First-principles data

When Y on Ti's site in Ti2CN (I41/amd) (an ordered alloy) is calculated with DFT-r2SCAN, the QTAIM atomic charge q(Y) is 1.77 e, the atomic magnetic moment of yttrium is 0 μ_B, the relaxation volume ΔV_rel is 10.3 Å3, the d_min(Y-N) is 2.24 angstrom and the d_min(Y-C) is 2.26 angstrom.

When an Y–F defect pair (Y_Zr–Fᵢ) in monoclinic zirconia (No. 14) (charge -2, atom: Y with 7 O at 2.21 to 2.43 Å and 1 F at 2.43 Å, part of the defect) is calculated with DFT-r2SCAN, the ground-state Bader charge of Y is 2.24 e.

When an Al–Ge defect pair (Al_Y–Ge_Y) in cubic yttrium oxide (-1 charge state, on two yttrium sites, one coordinated by 6 O at 2.25 to 2.33 Å and the other by 6 O at 2.28 Å) is calculated with DFT-r2SCAN, the Y Bader charge (one atom, 3.2 Å from the defect center) is 2.21 e, the O Bader charge (one atom, 3.2 Å from the defect center) is -1.43 e, the O Bader charge (one atom, 3.5 Å from the defect center) is -1.43 e, the O Bader charge (one atom, 3.7 Å from the defect center) is -1.56 e, the O Bader charge (one atom, 3.8 Å from the defect center) is -1.43 e and the O Bader charge (one atom, 4.4 Å from the defect center) is -1.42 e.

When an extra Y atom in amorphous LaAlO3 (charge +2, mean over cells' lowest sites) is calculated with DFT-r2SCAN (remark: a learned potential made the glass; charge or spin leaves the guest in some cells), the Bader effective charge of Y, positive for electron loss is 2.00 e and the M_tot is 1 μ_B.